Simulation summary

- a-InGaZnO4 (cooling rate 270 K/ps), O atom (neighbours Ga at 2.01 Å (which has 5 O), In at 2.11 Å (5 O), In at 2.17 Å (6 O); 2.05 Å from the defect) at an O vacancy (charge +2; the missing O was bonded to 3 In and 1 Ga; nearest metals In at 2.0 Å, In at 2.2 Å, Ga at 2.8 Å, In at 2.8 Å and In at 3.5 Å): r²SCAN (remark: such values missed their lab check; a learned potential made the glass; the structure isn't a minimum in HSE06; includes a lasting rearrangement of the glass) NQCC C_Q for ¹⁷O 7.14 MHz, asymmetry parameter η of the electric field gradient tensor 0.09